DFT results

## aqueous cleavage of the Si-O bond of SiF3-OSi(CH3)3 (a cluster model of a silylated oxide or low-k film) by H3PO4, 3 extra explicit H2O, [etchant] = 1 M, associative pathway
ωB97M-V/C-PCM//B3LYP-D4 results
remark: this method missed its lab check
activation free energy at 25 °C (largest rise from the reactants or any earlier minimum): 61.3 kJ mol⁻¹
log10 of the Eyring rate constant per bond (s⁻¹) at 25 °C and 1 M etchant: 2.0

## Te(SiMe3)2 adsorbed on α-cristobalite SiO2(101) with 4.9 single silanols per nm², associative (non-dissociative) adsorption at 0.61 nm⁻²
r2SCAN+rVV10 results
Bader charge on the adsorbate (net, positive for electron loss): 0.10 e
ΔE_vac on adsorption: -0.56 eV

## hydroxylated α-Al2O3(0001) surface with 15.3 bridging OH groups per nm², band of the O-H stretch of OH bonded to two Al (the lower in wavenumber of 2 such; one mode per cell) at the reacting site before the step O-H* + SiMe3Cl → O-SiMe3* + HCl, 1.4 nm² supercell
DFT (PBEsol) results
remark: not checked against measurements
per-cell infrared absorption intensity for light polarized normal to the surface: 6.8 km/mol

## bare bixbyite Y2O3(111), reaction Y* + 3 Hacac(g) → Y vacancy holding 3 H + Y(acac)3(g) at a top Y atom (originally bonded to 5 O), 1.94 nm² cell
RPBE//r2SCAN+rVV10 results
remark: r2SCAN+rVV10 missed its lab check on which materials etch
overall reaction energy per removed atom: -1.55 eV

## Si₂Ge≡Si• centre near the HfO2/SiO2/Si0.75Ge0.25(001) interface, Si0.75Ge0.25 pseudomorphically strained to Si, 0.4 Å into the Si0.75Ge0.25 from interface 1, the upper (001) face of Si0.75Ge0.25 against SiO2, total charge +1, reaction: Si-H + H on an anion → bare Si + H2
HSE06 + transition-state theory with a kT/h prefactor results
remark: one path at one site in one model; this method missed its lab check
log10(k_rev/s⁻¹) with zero-point energy correction at 125 °C: 1.9
log10(k_rev/s⁻¹) with zero-point energy correction at 400 °C: 6.6

## indium gallium zinc oxide (#160), N incorporated on the O sublattice, ordered model, neutral defect with 1 unpaired electron, O site with 3 Ga and 1 Zn nearest neighbors, isotropic average
r2SCAN + T-matrix and Boltzmann transport results
remark: this method missed its lab check; leaves out scattering by the defect's spin or reorientation; the real, disordered material conducts heat much less well
defect concentration giving Δκ_L/κ_L,0 = −10% at 300 K: 6.7e+20 cm⁻³

## SnS-type SnSe monolayer, subjected to +1% biaxial strain, after structural optimization of a polar input geometry
PBEsol with spin-orbit coupling results
remark: not checked against measurements
valence band maximum relative to the vacuum above (at 0.80 of the way from Γ to X): -4.296 eV
conduction band minimum relative to the vacuum above (at 0.84 of the way from Γ to X): -3.599 eV

## gas-phase reaction Ti(CH3CH(CH3)O)4 → Ti(CH3CH(CH3)O)3(CH3) + CH3CHO
ωB97M(2)//PBE0-D3(BJ) results
remark: the same calculation in ωB97M-V missed its lab check on main-group barriers
enthalpy barrier at 298 K for one step: 230.8 kJ mol⁻¹

## 4H-silicon carbide, pair made of P incorporated on the Si sublattice and interstitial O, 4H polytype, charge -1, on the Si site with 4 C at 1.88 to 1.89 Å, atom: O with 1 P at 1.77 Å, 3 Si at 1.78 to 1.80 Å and 5 C at 2.27 to 2.32 Å, part of the defect
PBEsol ΔSCF on r2SCAN geometries results
remark: such values missed their lab check
O 1s BE shift referenced to the oxygen-on-carbon defect with charge +2: -3.67 eV

## the transition state in the aqueous cleavage of the Si-C bond of Si(OH)2F-CH3 (a cluster model of a low-k organosilicate) by HF2⁻, 3 further explicit waters, etchant at 1 mol/L, direct path with no adduct; at this point: Si-F forms, Si-C breaks and H transfer
B3LYP-D4/C-PCM results
interatomic distance r(Si-C) for the bond to the departing group: 2.068 angstrom
unsigned wavenumber of the imaginary mode: 1010 1/cm
length of the forming Si–F bond: 1.701 angstrom
angle between the incoming and leaving groups at the reaction center: 85 degrees

## Ni2Al3 (#164), Mg incorporated on the Al sublattice, aluminum site, Wyckoff 1a
DFT (PBEsol) results
remark: not checked against measurements
ΔE_f relative to the most stable Mg site (Ni-rich limit set by E_f = 0 for a native defect): 0.10 eV
ΔE_f relative to the most stable Mg site (Al-rich limit set by E_f = 0 for a native defect): 0.50 eV
relative formation energy of Mg (most stable site = 0) at chemical potentials midway between the two limits: 0.19 eV

## CH2OH* → HCHO* + H* on Mo(321)
r2SCAN+rVV10//rev-vdW-DF2 results
remark: the same calculation in rev-vdW-DF2 missed its lab check
E_a from the adsorbed reactant: 0.62 eV